Simulation summary

compound; system; theory; remark; result
In2O3 (amorphous); "O atom (of a hydroxyl; neighbours In at 2.14 Å (which has 5 O), In at 2.27 Å (6 O), In at 2.42 Å (6 O); H at 1.015 Å; 1.02 Å from the defect) at interstitial H (charge +1; as a hydroxyl; nearest metals In at 2.5 Å, In at 2.6 Å, In at 2.7 Å, In at 2.8 Å and In at 2.9 Å), 1 eV broadening, energy scale calibrated to ZnO's measured peak"; LAK with a full core hole on r2SCAN geometries; "not checked against measurements; a learned potential made the glass"; "O K-edge σ_abs at peak 1 of 2 0.97 Mb; maximum cross-section σ_max of O K-edge absorption peak 2 of 2 1.61 Mb"
amorphous oxide of Ga and Zn in the atomic ratio 1:5; Zn atom (bonded to 4 O at 1.91 to 2.02 Å), defect-free, quenched sample 3; HSE06 on r2SCAN geometries; "such values missed their lab check; a learned potential made the glass"; ⁶⁷Zn quadrupole coupling constant (C_Q) 13.7 MHz
hydroxylated (010) surface of β-Ga2O3 with terminal and bridging OH densities of 5.8 and 5.8 nm⁻², respectively; reaction O-H* + ZrCp(NMe2)3 → O-Zr(C5H5)(NMe2)2* + HNMe2 (first ligand exchange), 1.37 nm² cell; r2SCAN+rVV10; "this method missed its lab check on barriers; a barrierless path may exist; a lower path may exist"; "activation energy from the adsorbed state 0.19 eV; transition state energy with respect to the isolated reactants -1.09 eV; reverse barrier from the adsorbed products 0.69 eV"
monolayer of SnS-type PbSnTe2 whose upper sublayer holds Sn and Te and whose lower sublayer holds Pb and Te; in a form that is relaxed from a start with the two planes slid opposite ways, and the metals close together between the chalcogens, on the polar form's lattice; r²SCAN; not checked against measurements; relative energy (polar phase set to zero) 315.03 meV per 4-atom cell
polar orthorhombic (Pca21) HfO2 with La on 6.25% of the cation sites and Nb on 6.25% of the cation sites; (001) film at 0% biaxial strain, one quasi-random Hf28La2Nb2O64 cell, uniform polarization reversal through the tetragonal structure; GGA-PBEsol; "the same calculation in r2SCAN+rVV10 missed its lab check; real films switch at far lower fields"; "theoretical intrinsic coercivity from the steepest slope of the polarization-reversal path, forward 12.3 MV/cm; E_c (intrinsic, max. path slope, backward) 13.4 MV/cm"
polar orthorhombic (Pca21) Hf0.5Zr0.5O2 with Al on 6.25% of the cation sites, Ti on 3.12% of the cation sites and compensating vacancies on 1.56% of the O sites; stress-free, one quasi-random Zr15Hf14Al2TiO63 cell; r2SCAN+rVV10; -; "cell volume normalised by the number of cation sites 33.14 Å^3; average polar distortion amplitude per anion, measured from the fluorite positions 0.229 Å"
amorphous oxide of Ga and Zn in the atomic ratio 2:1; "Ga atom (bonded to 4 O; 3.57 Å from the defect) at an O vacancy (charge +2; the missing O was bonded to 2 Ga and 1 Zn; nearest metals Zn at 2.6 Å, Zn at 3.0 Å, Ga at 3.1 Å, Ga at 3.2 Å and Ga at 3.6 Å)"; r²SCAN; "such values missed their lab check; a learned potential made the glass"; "NQCC C_Q for Ga-71 -7.7 MHz; EFG asymmetry parameter η 0.64"
reaction Ir(MeCp)(cod)* + O* → Ir(cod)* + cyclo[C(CH3)CH(O)CHCHCH]* on Ir(100); cod: 1,5-cyclooctadiene; optB88-vdW//rev-vdW-DF2; this method puts whole depositions too far uphill; ΔE_rxn (species adsorbed separately) -3.25 eV